Relaxed structures from a DFT study of the reaction WF6 → WF5* + F* (dissociative adsorption) on monolayer MoS2, with one top S in 16 missing

They can include metastable forms and reference structures, such as a clean host or a free molecule. Learned potentials proposed many of the starting structures, and made any amorphous part.

A slab (F6Mo16S31W), relaxed in r2SCAN+rVV10 with the first atom held:
54
Lattice="12.6927 0 0 -6.3464 10.9922 0 0 0 20" pbc="T T F"
S 1.587 0.916 6.052
S 6.332 9.178 6.004
S 4.749 0.936 6.097
S 7.917 0.936 6.099
S 11.077 0.916 6.053
S -0.015 3.679 6.077
S 3.168 3.678 6.088
S 6.333 3.679 6.1
S 9.495 3.677 6.091
S -1.603 6.431 6.077
S 1.574 6.433 6.077
S 4.769 6.426 6.053
S 7.894 6.425 6.053
S -3.197 9.2 6.051
S -0.014 9.189 6.09
S 3.167 9.201 6.053
Mo -0.014 1.819 7.609
Mo 3.153 1.841 7.641
Mo 9.511 1.839 7.644
Mo -1.606 4.596 7.634
Mo 1.577 4.596 7.632
Mo 4.752 4.607 7.644
Mo 7.911 4.608 7.646
Mo -3.215 7.361 7.607
Mo -0.015 7.352 7.634
Mo 3.186 7.362 7.608
Mo 6.332 7.401 7.571
Mo -4.822 10.066 7.57
Mo -1.613 10.094 7.642
Mo 1.584 10.095 7.644
Mo 4.794 10.067 7.571
Mo 6.334 1.85 7.657
S 1.529 0.864 9.164
S 4.735 0.928 9.197
S 7.931 0.928 9.206
S 11.138 0.863 9.164
S -0.014 3.661 9.173
S 3.154 3.685 9.195
S 6.331 3.692 9.21
S 9.509 3.684 9.198
S -1.621 6.442 9.173
S 1.591 6.441 9.173
S 4.783 6.504 9.164
S 7.88 6.506 9.164
S -3.273 9.173 9.161
S -0.016 9.176 9.199
S 3.243 9.174 9.163
F 6.242 0.984 12.143
F -2.273 10.533 12.123
F 3.908 2.141 12.159
W 4.741 0.874 13.201
F -0.777 10.601 14.245
F 3.243 0.768 14.259
F 5.412 2.203 14.279

A slab (F6Mo16S31W), relaxed in r2SCAN+rVV10 with the first atom held:
54
Lattice="12.6927 0 0 -6.3464 10.9922 0 0 0 20" pbc="T T F"
S 1.587 0.916 6.052
S 6.33 9.178 6.004
S 4.75 0.937 6.1
S 7.914 0.937 6.102
S 11.074 0.916 6.054
S -0.016 3.681 6.078
S 3.168 3.678 6.091
S 6.331 3.679 6.102
S 9.494 3.677 6.093
S -1.604 6.432 6.078
S 1.574 6.432 6.078
S 4.768 6.426 6.055
S 7.893 6.426 6.054
S -3.196 9.201 6.052
S -0.015 9.19 6.091
S 3.165 9.201 6.054
Mo -0.016 1.819 7.608
Mo 3.154 1.84 7.644
Mo 9.508 1.84 7.647
Mo -1.607 4.597 7.635
Mo 1.577 4.596 7.635
Mo 4.751 4.608 7.646
Mo 7.91 4.608 7.647
Mo -3.216 7.362 7.607
Mo -0.015 7.352 7.635
Mo 3.185 7.362 7.61
Mo 6.331 7.402 7.572
Mo -4.823 10.066 7.57
Mo -1.613 10.096 7.644
Mo 1.583 10.096 7.646
Mo 4.792 10.066 7.572
Mo 6.332 1.851 7.66
S 1.526 0.863 9.161
S 4.736 0.93 9.205
S 7.927 0.929 9.21
S 11.136 0.863 9.165
S -0.015 3.661 9.174
S 3.154 3.684 9.199
S 6.331 3.694 9.21
S 9.508 3.685 9.199
S -1.622 6.443 9.174
S 1.59 6.442 9.174
S 4.783 6.506 9.165
S 7.879 6.507 9.164
S -3.273 9.174 9.16
S -0.016 9.175 9.199
S 3.242 9.174 9.164
F 3.119 1.499 12.013
F -1.903 10.247 12.008
F -4.503 10.225 12.075
W 3.164 0.01 13.094
F 4.487 0.788 14.105
F 1.887 0.761 14.182
F -3.14 9.516 14.174

A slab (F6Mo16S31W), relaxed in r2SCAN+rVV10 with the first atom held:
54
Lattice="12.6927 0 0 -6.3464 10.9922 0 0 0 20" pbc="T T F"
S 1.587 0.916 6.052
S -3.195 9.198 6.05
S 6.33 9.175 5.996
S 4.747 0.934 6.103
S 7.912 0.933 6.103
S 11.073 0.915 6.051
S -0.016 3.677 6.079
S 3.167 3.672 6.093
S 6.329 3.674 6.104
S 9.493 3.674 6.092
S -1.604 6.427 6.078
S 1.572 6.427 6.079
S 4.766 6.421 6.052
S 7.894 6.42 6.051
S -0.016 9.186 6.092
S 3.163 9.197 6.052
Mo -0.017 1.815 7.608
Mo 3.152 1.836 7.647
Mo 9.508 1.836 7.645
Mo -1.608 4.592 7.635
Mo 1.575 4.592 7.636
Mo 4.75 4.605 7.647
Mo 7.91 4.605 7.646
Mo -0.017 7.348 7.635
Mo -3.217 7.359 7.606
Mo 3.185 7.359 7.608
Mo 6.331 7.4 7.565
Mo -4.825 10.063 7.565
Mo -1.615 10.092 7.646
Mo 1.583 10.092 7.646
Mo 4.792 10.063 7.565
Mo 6.329 1.847 7.663
S 1.524 0.857 9.162
S 4.732 0.924 9.212
S 7.928 0.924 9.211
S 11.135 0.857 9.161
S -0.017 3.655 9.175
S 3.153 3.681 9.2
S 6.33 3.692 9.211
S 9.507 3.681 9.199
S -1.623 6.439 9.174
S 1.59 6.439 9.175
S 4.785 6.505 9.162
S 7.876 6.505 9.162
S -3.277 9.17 9.161
S -0.016 9.171 9.199
S 3.245 9.172 9.163
F 6.311 9.195 10.893
F -0.159 0.456 12.202
F -4.311 10.076 12.214
W 6.628 9.716 12.633
F 7.083 7.984 13.048
F 4.868 9.369 13.034
F -5.767 10.21 14.377

A slab (F6Mo16S31W), relaxed in r2SCAN+rVV10 with the first atom held:
54
Lattice="12.6927 0 0 -6.3464 10.9922 0 0 0 20" pbc="T T F"
S 1.587 0.916 6.052
S 6.33 9.177 5.998
S 4.747 0.935 6.103
S 7.912 0.935 6.104
S 11.073 0.916 6.051
S -0.016 3.679 6.078
S 3.167 3.676 6.094
S 6.33 3.675 6.105
S 9.493 3.676 6.093
S -1.604 6.429 6.078
S 1.572 6.43 6.08
S 4.766 6.423 6.054
S 7.894 6.423 6.053
S -3.196 9.199 6.052
S -0.016 9.188 6.094
S 3.163 9.199 6.054
Mo -0.017 1.817 7.607
Mo 3.153 1.838 7.647
Mo 9.508 1.838 7.645
Mo -1.607 4.593 7.635
Mo 1.575 4.594 7.636
Mo 4.751 4.607 7.648
Mo 7.91 4.607 7.647
Mo -3.217 7.36 7.607
Mo -0.017 7.35 7.636
Mo 3.185 7.361 7.61
Mo 6.33 7.401 7.567
Mo -4.825 10.065 7.567
Mo -1.615 10.093 7.647
Mo 1.583 10.094 7.648
Mo 4.792 10.065 7.567
Mo 6.329 1.848 7.664
S 1.524 0.861 9.159
S 4.731 0.925 9.213
S 7.928 0.927 9.212
S 11.135 0.86 9.161
S -0.017 3.657 9.175
S 3.153 3.683 9.2
S 6.33 3.693 9.212
S 9.507 3.682 9.2
S -1.623 6.44 9.174
S 1.59 6.441 9.175
S 4.785 6.508 9.164
S 7.876 6.508 9.164
S -3.276 9.171 9.161
S -0.016 9.172 9.2
S 3.246 9.174 9.164
F 6.418 9.262 11.001
F -0.121 0.603 12.147
F -4.191 10.356 12.134
W 6.797 9.93 12.677
F 7.381 8.266 13.193
F 5.089 9.512 13.21
F -5.534 10.579 14.358

A slab (F6Mo16S31W), relaxed in r2SCAN+rVV10 with the first atom held:
54
Lattice="12.6927 0 0 -6.3464 10.9922 0 0 0 20" pbc="T T F"
S 1.587 0.916 6.052
S 11.052 1.002 5.923
S 3.13 9.205 5.936
S 4.718 0.956 6.031
S 7.886 0.959 5.99
S -0.013 3.688 5.984
S 3.162 3.676 6.021
S 6.314 3.692 6.006
S 9.484 3.712 5.977
S -1.603 6.448 5.972
S 1.58 6.445 5.985
S 4.772 6.441 5.99
S 7.89 6.44 5.976
S -3.203 9.213 5.989
S -0.036 9.202 5.987
S 6.323 9.208 5.985
Mo 4.72 10.188 7.411
Mo -0.066 1.842 7.526
Mo 9.489 1.877 7.529
Mo -1.61 4.616 7.528
Mo 1.57 4.613 7.546
Mo 7.909 4.616 7.548
Mo -3.199 7.36 7.524
Mo -0.017 7.366 7.534
Mo 3.181 7.378 7.526
Mo 6.347 7.367 7.535
Mo 1.563 10.109 7.529
Mo 3.156 1.867 7.613
Mo 6.318 1.866 7.568
Mo 4.746 4.623 7.566
Mo -4.777 10.051 7.562
Mo -1.61 10.103 7.568
F 6.538 9.018 8.858
S 3.231 9.231 9.041
S 4.753 0.937 9.141
S 7.919 0.941 9.097
S 11.072 0.912 9.082
S -0.032 3.689 9.078
S 3.152 3.731 9.121
S 6.332 3.704 9.12
S 9.505 3.7 9.094
S -1.608 6.445 9.082
S 1.583 6.463 9.084
S 4.761 6.488 9.096
S 7.914 6.453 9.092
S -3.194 9.156 9.106
S -0.002 9.184 9.104
S 1.538 0.904 9.17
F 6.507 10.478 11.253
W 1.403 0.786 11.637
F 2.687 2.102 11.581
F 0.059 2.097 11.742
F -3.564 10.505 11.767
F 1.264 0.66 13.475

A slab (F6Mo16S31W), relaxed in r2SCAN+rVV10 with the first atom held:
54
Lattice="12.6927 0 0 -6.3464 10.9922 0 0 0 20" pbc="T T F"
S 1.587 0.916 6.052
S 11.073 1.005 5.929
S 3.098 9.176 5.924
S 4.726 0.948 6.029
S 7.892 0.952 5.992
S -0.012 3.685 6.001
S 3.163 3.677 6.024
S 6.321 3.687 6.01
S 9.491 3.707 5.985
S -1.606 6.439 5.986
S 1.57 6.432 5.994
S 4.771 6.434 5.995
S 7.893 6.433 5.984
S -3.204 9.209 5.999
S -0.046 9.192 5.994
S 6.319 9.196 5.989
Mo 4.672 10.149 7.403
Mo 9.495 1.87 7.529
Mo -1.609 4.607 7.545
Mo -3.202 7.357 7.535
Mo -0.022 7.358 7.545
Mo 3.17 7.364 7.532
Mo 6.346 7.363 7.54
Mo 1.557 10.098 7.531
Mo -0.038 1.851 7.556
Mo 3.164 1.859 7.605
Mo 6.322 1.859 7.569
Mo 1.568 4.608 7.558
Mo 4.75 4.618 7.568
Mo 7.914 4.608 7.556
Mo -4.782 10.052 7.569
Mo -1.614 10.1 7.574
F 6.56 9.022 8.851
S 1.537 0.904 9.13
S 4.755 0.936 9.144
S 7.926 0.935 9.096
S 11.074 0.887 9.065
S -0.028 3.692 9.106
S 3.161 3.721 9.122
S 6.335 3.696 9.123
S 9.505 3.685 9.104
S -1.613 6.441 9.096
S 7.911 6.446 9.1
S 1.579 6.454 9.096
S 4.76 6.483 9.101
S -3.199 9.157 9.116
S -0.008 9.181 9.11
S 3.209 9.207 9.057
F 6.728 10.272 11.244
F 2.456 2.237 11.602
W 1.4 0.736 11.712
F -0.143 1.833 11.743
F -3.377 10.669 11.788
F 1.268 0.58 13.548

A slab (F6Mo16S31W), relaxed in r2SCAN+rVV10 with the first atom held:
54
Lattice="12.6927 0 0 -6.3464 10.9922 0 0 0 20" pbc="T T F"
S 1.587 0.916 6.052
S 11.05 1.003 5.923
S 3.13 9.205 5.936
S 4.719 0.956 6.032
S 7.887 0.96 5.99
S -0.013 3.688 5.985
S 3.162 3.676 6.021
S 6.315 3.691 6.006
S 9.485 3.711 5.978
S -1.603 6.448 5.972
S 1.58 6.445 5.985
S 4.772 6.44 5.99
S 7.891 6.439 5.976
S -3.203 9.213 5.99
S -0.036 9.202 5.988
S 6.323 9.208 5.984
Mo 4.719 10.189 7.411
Mo -0.066 1.842 7.526
Mo 9.489 1.877 7.53
Mo -1.61 4.615 7.529
Mo 1.57 4.613 7.546
Mo 7.91 4.615 7.549
Mo -3.199 7.361 7.525
Mo -0.017 7.366 7.534
Mo 3.181 7.377 7.526
Mo 6.346 7.367 7.535
Mo 1.563 10.11 7.529
Mo 3.156 1.867 7.613
Mo 6.318 1.866 7.569
Mo 4.747 4.623 7.566
Mo -4.776 10.051 7.562
Mo -1.61 10.103 7.569
F 6.536 9.018 8.856
S 3.231 9.231 9.042
S 4.753 0.937 9.141
S 7.92 0.941 9.098
S 11.071 0.912 9.083
S -0.032 3.688 9.079
S 3.153 3.731 9.12
S 6.333 3.704 9.12
S 9.505 3.7 9.095
S -1.608 6.445 9.083
S 1.584 6.463 9.084
S 4.762 6.488 9.096
S 7.913 6.452 9.092
S -3.194 9.156 9.107
S -0.002 9.184 9.104
S 1.538 0.904 9.169
F 6.509 10.471 11.251
W 1.399 0.785 11.636
F 2.676 2.108 11.585
F 0.046 2.088 11.738
F -3.563 10.511 11.768
F 1.258 0.662 13.474

A slab (F6Mo16S31W), relaxed in r2SCAN+rVV10 with the first atom held:
54
Lattice="12.6927 0 0 -6.3464 10.9922 0 0 0 20" pbc="T T F"
S 1.587 0.916 6.052
S 11.073 1.005 5.929
S 3.098 9.176 5.924
S 4.725 0.948 6.029
S 7.892 0.952 5.992
S -0.012 3.685 6.001
S 3.162 3.677 6.024
S 6.321 3.687 6.01
S 9.491 3.707 5.985
S -1.607 6.438 5.986
S 1.57 6.432 5.994
S 4.771 6.434 5.995
S 7.893 6.433 5.984
S -3.204 9.209 5.999
S -0.047 9.191 5.994
S 6.318 9.196 5.989
Mo 4.672 10.148 7.402
Mo 9.495 1.87 7.529
Mo -1.609 4.607 7.545
Mo -3.202 7.357 7.535
Mo -0.022 7.358 7.545
Mo 3.17 7.364 7.531
Mo 6.346 7.363 7.54
Mo 1.556 10.098 7.531
Mo -0.039 1.851 7.555
Mo 3.163 1.859 7.605
Mo 6.322 1.859 7.569
Mo 1.568 4.607 7.558
Mo 4.75 4.618 7.568
Mo 7.914 4.608 7.556
Mo -4.782 10.052 7.569
Mo -1.614 10.1 7.574
F 6.56 9.021 8.851
S 1.536 0.904 9.13
S 4.755 0.936 9.144
S 7.925 0.935 9.096
S 11.074 0.887 9.064
S -0.028 3.691 9.106
S 3.161 3.721 9.122
S 6.335 3.696 9.123
S 9.504 3.685 9.104
S -1.613 6.441 9.096
S 7.911 6.445 9.1
S 1.579 6.453 9.096
S 4.76 6.483 9.101
S -3.199 9.157 9.116
S -0.008 9.181 9.11
S 3.208 9.207 9.057
F 6.737 10.265 11.245
F 2.442 2.246 11.603
W 1.399 0.736 11.712
F -0.152 1.822 11.744
F -3.37 10.681 11.784
F 1.269 0.578 13.548

A slab (F6Mo16S31W), relaxed in r2SCAN+rVV10 with the first atom held:
54
Lattice="12.6927 0 0 -6.3464 10.9922 0 0 0 20" pbc="T T F"
S 1.587 0.916 6.052
S 11.061 0.834 6.101
S 7.906 0.871 6.132
S -0.033 3.613 6.093
S 3.163 3.605 6.116
S 6.326 3.604 6.135
S 9.487 3.606 6.117
S 4.755 6.346 6.103
S -1.617 6.365 6.1
S 1.563 6.363 6.095
S 7.876 6.359 6.104
S -3.141 9.127 6.063
S -0.022 9.122 6.121
S 3.152 9.127 6.101
S 6.332 9.112 6.091
S 4.754 0.871 6.184
Mo -4.742 10.062 7.534
Mo -0.026 1.76 7.63
Mo 1.561 4.527 7.65
Mo -3.219 7.293 7.64
Mo 3.16 7.28 7.647
Mo 4.743 9.997 7.65
Mo 3.128 1.787 7.685
Mo 6.354 1.791 7.711
Mo 9.504 1.769 7.677
Mo -1.613 4.531 7.656
Mo 4.738 4.526 7.681
Mo 7.907 4.539 7.677
Mo -0.023 7.279 7.658
Mo 6.303 7.289 7.651
Mo -1.604 10.002 7.7
Mo 1.567 10.025 7.678
F 6.099 8.968 8.969
S 1.512 0.787 9.173
S 11.116 0.827 9.21
S 7.947 0.856 9.244
S -0.026 3.595 9.197
S 3.122 3.625 9.221
S 6.342 3.64 9.243
S 9.506 3.617 9.223
S -1.628 6.37 9.202
S 1.568 6.36 9.204
S 4.739 6.377 9.215
S 7.892 6.404 9.21
S -3.291 9.109 9.185
S -0.01 9.082 9.235
S 3.172 9.1 9.213
S 4.744 0.854 9.287
F 4.749 2.684 11.599
F -1.741 10.025 11.624
W 4.683 0.859 11.816
F 2.805 0.967 11.816
F 6.558 0.76 11.938
F 4.668 0.87 13.664

A slab (F6Mo16S31W), relaxed in r2SCAN+rVV10 with the first atom held:
54
Lattice="12.6927 0 0 -6.3464 10.9922 0 0 0 20" pbc="T T F"
S 1.587 0.916 6.052
S 11.06 0.823 6.12
S 7.904 0.86 6.146
S -0.031 3.602 6.112
S 3.163 3.608 6.128
S 9.486 3.595 6.135
S -1.614 6.345 6.116
S 4.757 6.337 6.122
S 7.874 6.344 6.124
S 1.566 6.351 6.112
S -3.13 9.087 6.057
S -0.012 9.103 6.127
S 3.154 9.115 6.117
S 6.332 9.1 6.106
S 4.752 0.86 6.175
S 6.326 3.592 6.152
Mo -4.718 10.054 7.522
Mo -0.029 1.751 7.651
Mo 3.131 1.784 7.686
Mo 6.343 1.775 7.723
Mo 9.502 1.758 7.693
Mo -1.612 4.516 7.675
Mo 1.563 4.518 7.668
Mo 4.736 4.516 7.699
Mo 7.906 4.526 7.695
Mo -3.215 7.27 7.657
Mo -0.021 7.266 7.671
Mo 3.16 7.269 7.665
Mo 6.303 7.279 7.671
Mo -1.603 9.99 7.691
Mo 1.568 10.012 7.691
Mo 4.74 9.987 7.668
F 6.086 8.958 8.979
S 1.524 0.788 9.182
S 11.111 0.816 9.225
S -0.025 3.585 9.217
S 3.124 3.61 9.241
S 9.504 3.603 9.242
S -1.623 6.356 9.22
S 1.568 6.35 9.222
S 4.738 6.364 9.234
S 7.892 6.39 9.229
S -3.276 9.101 9.185
S -0.016 9.077 9.241
S 3.167 9.091 9.23
S 4.722 0.838 9.267
S 7.938 0.845 9.257
S 6.337 3.621 9.259
F 4.785 2.638 11.62
F -1.727 9.997 11.632
W 4.7 0.821 11.897
F 2.811 0.934 11.937
F 6.591 0.729 11.96
F 4.694 0.818 13.743

A slab (F6Mo16S31W), relaxed in r2SCAN+rVV10 with the first atom held:
54
Lattice="12.6927 0 0 -6.3464 10.9922 0 0 0 20" pbc="T T F"
S 1.587 0.916 6.052
S 11.051 1.004 5.922
S 3.13 9.206 5.935
S 4.719 0.956 6.031
S 7.886 0.96 5.989
S -0.012 3.689 5.984
S 3.163 3.677 6.02
S 6.315 3.692 6.005
S 9.485 3.712 5.976
S -1.603 6.448 5.971
S 1.58 6.445 5.985
S 4.773 6.442 5.989
S 7.891 6.44 5.975
S -3.202 9.214 5.989
S -0.036 9.203 5.987
S 6.324 9.209 5.985
Mo 4.719 10.189 7.41
Mo -0.065 1.843 7.525
Mo 9.489 1.878 7.529
Mo -1.609 4.616 7.527
Mo 1.571 4.614 7.545
Mo 7.91 4.616 7.548
Mo -3.198 7.361 7.524
Mo -0.016 7.367 7.533
Mo 3.181 7.378 7.525
Mo 6.347 7.368 7.535
Mo 1.563 10.11 7.528
Mo 3.157 1.867 7.612
Mo 6.318 1.867 7.568
Mo 4.748 4.624 7.565
Mo -4.776 10.051 7.562
Mo -1.609 10.104 7.568
F 6.539 9.017 8.857
S 3.232 9.232 9.041
S 4.754 0.938 9.14
S 7.92 0.942 9.097
S 11.072 0.912 9.082
S -0.031 3.689 9.078
S 3.153 3.732 9.119
S 6.333 3.705 9.119
S 9.505 3.701 9.094
S -1.607 6.445 9.082
S 1.584 6.463 9.083
S 4.762 6.489 9.095
S 7.914 6.453 9.092
S -3.193 9.156 9.107
S -0.001 9.184 9.103
S 1.539 0.905 9.168
F 6.52 10.47 11.252
W 1.406 0.787 11.638
F 2.678 2.115 11.585
F 0.053 2.088 11.742
F -3.548 10.52 11.766
F 1.264 0.655 13.475

A slab (F6Mo16S31W), relaxed in r2SCAN+rVV10 with the first atom held:
54
Lattice="12.6927 0 0 -6.3464 10.9922 0 0 0 20" pbc="T T F"
S 1.587 0.916 6.052
S 11.073 1.005 5.929
S 3.098 9.176 5.924
S 4.726 0.948 6.029
S 7.892 0.952 5.992
S -0.012 3.685 6.001
S 3.163 3.677 6.024
S 6.321 3.687 6.01
S 9.492 3.707 5.985
S -1.606 6.438 5.986
S 1.57 6.432 5.994
S 4.771 6.434 5.995
S 7.894 6.432 5.984
S -3.204 9.209 5.999
S -0.046 9.191 5.994
S 6.319 9.195 5.989
Mo 4.672 10.148 7.402
Mo 9.496 1.87 7.529
Mo -1.609 4.607 7.546
Mo -3.202 7.357 7.535
Mo -0.022 7.358 7.545
Mo 3.171 7.364 7.531
Mo 6.347 7.363 7.54
Mo 1.557 10.098 7.531
Mo -0.038 1.851 7.555
Mo 3.164 1.859 7.605
Mo 6.323 1.859 7.569
Mo 1.569 4.607 7.558
Mo 4.75 4.618 7.568
Mo 7.915 4.608 7.556
Mo -4.782 10.052 7.569
Mo -1.614 10.1 7.574
F 6.561 9.021 8.851
S 1.537 0.904 9.13
S 4.755 0.936 9.143
S 7.926 0.935 9.096
S 11.075 0.886 9.064
S -0.027 3.691 9.106
S 3.161 3.721 9.122
S 6.335 3.696 9.123
S 9.505 3.685 9.104
S -1.613 6.441 9.096
S 7.911 6.445 9.1
S 1.579 6.454 9.096
S 4.76 6.483 9.1
S -3.199 9.157 9.116
S -0.008 9.181 9.11
S 3.209 9.207 9.056
F 6.744 10.258 11.245
F 2.434 2.25 11.604
W 1.4 0.734 11.712
F -0.157 1.811 11.747
F -3.365 10.686 11.783
F 1.273 0.576 13.548
